Calculated properties

Crystal, Case, Functional, Remark, Formation energy of the final state from the neutral dangling bond and gas-phase H2S [eV]
silicon dangling bond with three carbon back bonds near the interface between SiO2 and the polar surfaces of 4H-SiC, "0.8 Å into the 4H-SiC from interface 1, the Si face, (0001), of 4H-SiC against SiO2, total charge 0, reaction: Si• + H2S → Si-SH + H", r²SCAN, one path at one site in one model; the end is hardly a minimum; not checked against measurements, 2.20